SiO2 film on the Si(001) substrate in model 3, O vacancy (charge 0; 5.6 Å into the amorphous SiO2 from the interface; nearest its centre are Si at 1.3 Å, Si at 1.3 Å and O at 2.3 Å) in a stack / PBEsol on HSE06 geometries (remark: atoms' shifts narrowly missed their lab check; one small model of the interface) / defect-induced initial-state ΔEB(Si 2p) for one atom at a distance of 4.1 Å from the defect center 0.07 eV